Computed values

r²SCAN predicts that Sc2SeS2 (space group Immm, No. 71) has a density of 3.39 g/cm³, an energy above competing phases of 13 meV/atom and a cohesive energy of 5.41 eV/atom.
r²SCAN gives the (103) La3Pd4Ga4 surface (space group Immm, No. 71) a work function of 3.13 eV.